{"formula": "Co2Cu3Zr3", "sg": "No. 157", "case": "neutral Zr vacancy, 24-atom cell, from the pure elements", "xc": "rev-vdW-DF2", "remark": "doubtful: it includes the strain energy of another functional's geometry", "E_f [eV]": 3.48}
{"formula": "CrP", "case": "slab model of the (100) surface, about 9 Å thick, with V for the outermost Cr", "xc": "r²SCAN", "remark": "doubtful", "vacuum work function [eV]": 4.40}